First-principles data

Compound; Case; Functional; Remark; H(298 K) − ΣH(free reactants, 298 K) [kJ/mol]
intermediate species in the gas-phase formation of CrO2(SiH2Cl)Cl from CrO2Cl2 and SiH2 via insertion; singlet spin state, old bonds retained alongside the new; PBE0-D3(BJ)//ωB97X-D3(BJ); not checked against measurements; -112.8
product complex of the gas-phase protolysis RhCp(CO)2 + N2H4 → Rh(NH2NH)(CO)2 + CpH; in the singlet electronic state; ωB97M-V//ωB97X-D3(BJ); not checked against measurements; 67.5